First-principles data

crystal & space group & case & method & computed band gap [eV] \\
\hline
ZrPbPBr & Pmn21 & sheet, 1 layer & PBE+D3(BJ) & 0.0 \\
AlIn$_{2}$P$_{2}$As (010) surface & No. 44 & 12.4 Å thin film & RPBE & 1.3 \\
PbSiC$_{2}$ & No. 186 & - & HSE06@PBE & 1.1 \\
MoWTeSe$_{3}$ & - & free-standing 2D crystal & LDA & 1.4 \\
ordered Mg$_{0.5}$Zn$_{0.5}$Te (11$\bar{2}$0) surface & No. 156 & 6.6 Å thin film & HSE06@PBE & 3.0 \\
hafnium cobalt germanide (Hf$_{3}$Co$_{2}$Ge$_{3}$) & No. 63 & (001)-oriented surface, 13.2 Å thin film & r²SCAN & 0.0 \\
Ge2Bi3SbTe8 & Pm & sheet, 1 layer & GLLB-SC & 1.6 \\
TiNiGeV & No. 31 & - & optB88-vdW & 0.0 \\